r²SCAN+rVV10 predicts that TiSe2S [P21/m] has a shear modulus of 21 GPa and a Young's modulus of 53 GPa.
r²SCAN+rVV10 predicts that AgAsSe3 [Pc] (spin polarisation off) has a calculated least direct gap of 1.13 eV.
r²SCAN+U+rVV10 gives BiNi2TiO6 [Pnma] a formation energy of -1.8 eV per atom.
r²SCAN+rVV10 gives Sc3TiMnP5 [P3m1] (remark: the magnetic order is undecided) a largest atomic moment of 3.62 μB, a magnetisation of 0.26 T, a size of the spin polarisation at Fermi level of 10 % and a lead of parallel spins over the best other order of 3 meV per magnetic atom.
r2SCAN predicts that AgSbO3 [Fd-3m] has a formation energy of -1.2 eV per atom.
r2SCAN gives BaBiCuF7 [Pc] a density of 6.08 g/cm³, an energy above competing phases of 32 meV/atom and a cohesive energy of 4.28 eV/atom.
r²SCAN+rVV10 gives BaHgSnTe4 [P4/nbm] a formation energy of -0.7 eV per atom.
HSE06 predicts that Gd3In5O12 [P-3m1] has a calculated band gap of 2.6 eV.
r2SCAN predicts that LaV3SiBi [Amm2] has a density of 7.00 g/cm³, an energy above competing phases of 220 meV/atom, a cohesive energy of 4.71 eV/atom and a states at Fermi level of 0.63 per eV per atom.
a learned potential, at 300 K with vibrations, on a structure that the potential relaxed and DFT didn't gives Ni6CoMn8O23F [P1] a volume at 300 K with vibrations by a learned potential of 9.37 Å³ per atom.
PBEsol gives ZrSnGe [Cmcm] a formation energy of -0.5 eV per atom.
r2SCAN gives ZnAl2SiO6 [Cmcm] a density of 4.30 g/cm³, an energy above competing phases of 28 meV/atom and a cohesive energy of 5.94 eV/atom.
r2SCAN gives a LiMn3AlO8(01-15) slab [R-3m] (remark: perhaps lowered by a distortion) a surface energy of 1.5 J/m².
r2SCAN predicts that Ca3Co5Al2Si5 [Imm2] has a bulk modulus of 106 GPa.
r2SCAN predicts that Hf2VN4 [Pnma] has a volume of 11 Å³ per atom.
HSEsol gives CsRbTe [P-62m] a formation energy of -1.1 eV per atom.